r²SCAN+D4 run on monoclinic antimony telluroiodide (C2/m) finished: incompressibility = 18 GPa
r2SCAN run on tetragonal Sr3CaAl2Ir2SbAsO6 (P4mm) finished: V/N = 15.2 Å³ per atom